Calculated properties

Calculations on V_ZnH_2 near the interface of amorphous HfO$_2$ on amorphous InGaZn$_4$O$_7$ (z = 2.2 Å into amorphous InGaZn$_4$O$_7$, with z = 0 at interface 1) with HSE (remark: one site in one model; the defect moves or rebonds away from this site; includes a wider rearrangement of the stack; the passivant doesn't stay bonded at the defect; not checked against measurements) yield an E$_B$ (positive = exothermic binding) from 2 atomic H, same charge +2 on both sides of the reaction of 8.95 eV, a passivation energy gain relative to 2 free H atoms (positive = bound), for the Fermi level at E$_V$ in a-InGaZn$_4$O$_7$ of 11.02 eV and a total energy gain from adding 2 free H atoms, with the Fermi level in the middle of the gap of amorphous InGaZn$_4$O$_7$ of 9.26 eV.